First-principles data

(010) Ag2 Hg1 S3 Se1 Si1 surface (Cm), 3.9 Å film by r2SCAN => calculated band-gap energy 0.8 eV
ordered Cs0.5Rb0.5BrF (Cmcm) by RS-DDH => calculated band-gap energy 5.6 eV